DFT results

[vdW-DF3-opt2] BiAsS₃ (Pnma), (010) surface plane, 7.5-Å-thick slab: calculated lowest direct band-gap energy E_dir = 1.251 eV